First-principles data

Calculations on the ligand transfer O* + NbF5 → O-NbF4* + F*, which hands F to a top Ti atom (originally bonded to 5 O) on clean anatase TiO2 (101) slab (1.55 nm² surface cell) with r2SCAN+rVV10 yield a r(F-Ti) at the TS, bond formed of 1.89 angstrom, a r(Nb-O) at the TS, bond formed of 1.84 angstrom, a Nb-F separation at the saddle point (bond broken in the reaction) of 2.47 angstrom and a lower bound on the imaginary frequency of the first-order saddle point of 79 cm^-1.